With r2SCAN, we obtain for InRh2SrSi [P4/nmm] a mean Sr Bader volume of 17.3 Å^3, a mean Rh Bader volume of 22.5 Å^3, a mean In Bader volume of 20.4 Å^3 and a mean Si Bader volume of 14.4 Å^3. Calculations on LaNi2Zn [Pmmn] with r2SCAN yield a mean La Bader volume of 23.1 Å^3, a mean Ni Bader volume of 16.3 Å^3 and a mean Zn Bader volume of 16.1 Å^3. With r2SCAN, we obtain for In3AuPd2Y3 [P-62m] a mean Y Bader volume of 16.0 Å^3, a mean Pd Bader volume of 26.8 Å^3, a mean Au Bader volume of 25.9 Å^3 and a mean In Bader volume of 23.8 Å^3. Calculations on Ga3Cu2La [P6/mmm] with r2SCAN yield a mean La Bader volume of 21.9 Å^3, a mean Cu Bader volume of 14.7 Å^3 and a mean Ga Bader volume of 17.5 Å^3. With r2SCAN, we obtain for Ni7Y3B2 [P63/mmc] a mean Y Bader volume of 14.3 Å^3, a mean Ni Bader volume of 14.0 Å^3 and a mean B Bader volume of 8.2 Å^3. Calculations on AuKP2 [C2/c] with r2SCAN yield a mean K Bader volume of 20.1 Å^3, a mean Au Bader volume of 28.9 Å^3 and a mean P Bader volume of 23.9 Å^3. With r2SCAN, we obtain for AuLa6Si2 [Immm] a mean La Bader volume of 29.2 Å^3, a mean Au Bader volume of 39.6 Å^3 and a mean Si Bader volume of 28.4 Å^3. With r2SCAN+rVV10, we obtain for ordered Hg0.5Zn0.5Te [Cm] a mean Hg Bader volume of 29.1 Å^3, a mean Zn Bader volume of 17.2 Å^3 and a mean Te Bader volume of 39.2 Å^3. Calculations on C17H11NO [Pc] with r2SCAN+rVV10 yield a mean C Bader volume of 10.4 Å^3, a mean H Bader volume of 6.5 Å^3, a mean O Bader volume of 14.7 Å^3 and a mean N Bader volume of 21.5 Å^3. Calculations on Ti2NbIr [Fm-3m] with r2SCAN yield a mean Ti Bader volume of 9.9 Å^3, a mean Nb Bader volume of 17.3 Å^3 and a mean Ir Bader volume of 25.3 Å^3. Calculations on Sn2Ag7Mg2 [C2/m] with r2SCAN yield a mean Mg Bader volume of 7.0 Å^3, a mean Ag Bader volume of 21.7 Å^3 and a mean Sn Bader volume of 24.5 Å^3. With r2SCAN+rVV10, we obtain for ordered SnSb0.8As0.2 [I4/mmm] a mean Sn Bader volume of 24.7 Å^3, a mean Sb Bader volume of 30.9 Å^3 and a mean As Bader volume of 27.9 Å^3. With r2SCAN, we obtain for InYTeO6 [P312] a mean Y Bader volume of 13.1 Å^3, a mean In Bader volume of 11.6 Å^3, a mean Te Bader volume of 8.4 Å^3 and a mean O Bader volume of 14.3 Å^3. Calculations on MoAs2 [C2/m] with r2SCAN yield a mean Mo Bader volume of 14.2 Å^3 and a mean As Bader volume of 18.3 Å^3. With r2SCAN+U+rVV10, we obtain for V3O7 [Pmmn] a mean V Bader volume of 7.1 Å^3 and a mean O Bader volume of 13.9 Å^3. With r2SCAN+rVV10, we obtain for KIn2PaCl8 [P2/m] a mean K Bader volume of 22.4 Å^3, a mean In Bader volume of 31.8 Å^3, a mean Pa Bader volume of 17.8 Å^3 and a mean Cl Bader volume of 33.6 Å^3. With r2SCAN+rVV10, we obtain for AuGaTe [P21/c] a mean Au Bader volume of 27.0 Å^3, a mean Ga Bader volume of 16.4 Å^3 and a mean Te Bader volume of 31.6 Å^3. With r2SCAN+rVV10, we obtain for GaN3H9F3 [P21/c] a mean Ga Bader volume of 7.1 Å^3, a mean N Bader volume of 14.5 Å^3, a mean H Bader volume of 2.8 Å^3 and a mean F Bader volume of 15.0 Å^3. With r2SCAN, we obtain for GaCoLa [C2/m] a mean La Bader volume of 22.6 Å^3, a mean Co Bader volume of 16.1 Å^3 and a mean Ga Bader volume of 21.2 Å^3. Calculations on Sn2Rh2Hf [Pmmn] with r2SCAN yield a mean Hf Bader volume of 14.0 Å^3, a mean Rh Bader volume of 20.5 Å^3 and a mean Sn Bader volume of 21.0 Å^3. Calculations on L12 LaSn3 [Pm-3m] with r2SCAN yield a mean La Bader volume of 23.0 Å^3 and a mean Sn Bader volume of 29.2 Å^3. Calculations on ZnAg4 [Immm] with r2SCAN yield a mean Ag Bader volume of 17.3 Å^3 and a mean Zn Bader volume of 13.9 Å^3. Calculations on ZnNa2B2O5 [C2/c] with r2SCAN yield a mean Na Bader volume of 9.0 Å^3, a mean Zn Bader volume of 11.0 Å^3, a mean B Bader volume of 1.7 Å^3 and a mean O Bader volume of 17.8 Å^3. Calculations on Sn3ZnNb12 [Pmmm] with r2SCAN yield a mean Nb Bader volume of 17.5 Å^3, a mean Zn Bader volume of 16.3 Å^3 and a mean Sn Bader volume of 22.2 Å^3.